EuNiSnGe2 [I4mm] was studied in SevenNet-l3i5 (machine-learned potential), where its shear modulus (Hill average) equals 18.50 GPa, its Young's modulus (Hill average) equals 51.27 GPa, its elastic constant C11 equals 107.0 GPa, its elastic constant C12 equals 58.51 GPa, its elastic constant C13 equals 60.31 GPa and its elastic constant C33 equals 100.7 GPa. Within PET-OMAD-S (machine-learned potential), GaAlPSb [P-4m2] is found to have a shear modulus (Hill average) of 33.76 GPa, a Young's modulus (Hill average) of 85.97 GPa, an elastic constant C11 of 116.1 GPa, an elastic constant C12 of 26.33 GPa, an elastic constant C13 of 47.43 GPa and an elastic constant C33 of 94.12 GPa. Within EAM (force field), PdTa [#129] (remark: doubtful: it relaxed to a cell whose proportions differ from the given one's by over 8%) is found to have a shear modulus (Hill average) of 45.59 GPa, a Young's modulus (Hill average) of 125.4 GPa, an elastic constant C11 of 192.2 GPa, an elastic constant C12 of 154.2 GPa, an elastic constant C13 of 156.9 GPa and an elastic constant C33 of 190.9 GPa. ZrSO [#62] was studied in PET-MAD-S 1.6+D3(BJ) (machine-learned potential), where its shear modulus (Hill average) equals 52.01 GPa, its Young's modulus (Hill average) equals 134.4 GPa and its Poisson's ratio (Hill average) equals 0.292. Al2Hg2Y [#139] was studied in PET-MAD-S 1.6 (machine-learned potential), where its shear modulus (Hill average) equals 28.58 GPa, its Young's modulus (Hill average) equals 77.50 GPa, its elastic constant C11 equals 124.9 GPa, its elastic constant C12 equals 59.62 GPa, its elastic constant C13 equals 76.80 GPa and its elastic constant C33 equals 136.9 GPa. GaPtLaO6 [#149] was studied in MACE-MPA-0 (machine-learned potential), where its shear modulus (Hill average) equals 41.05 GPa, its Young's modulus (Hill average) equals 110.8 GPa, its elastic constant C11 equals 196.3 GPa, its elastic constant C12 equals 114.7 GPa, its elastic constant C13 equals 89.07 GPa and its elastic constant C33 equals 147.7 GPa. Within PET-OMat-S (machine-learned potential), Mn5Ga2Si [I4/mmm] is found to have a shear modulus (Hill average) of 82.78 GPa, a Young's modulus (Hill average) of 207.5 GPa, a Poisson's ratio (Hill average) of 0.253, a longitudinal speed of sound in a polycrystal of 5.805 km/s, a transverse speed of sound in a polycrystal of 3.337 km/s and an elastic Debye temperature of 477.4 K. Ca2SeF2 [#164] was studied in DFT-LDA, where its shear modulus (Hill average) equals 41.26 GPa, its Young's modulus (Hill average) equals 104.3 GPa, its elastic constant C11 equals 113.5 GPa, its elastic constant C12 equals 42.67 GPa and its elastic constant C13 equals 53.46 GPa.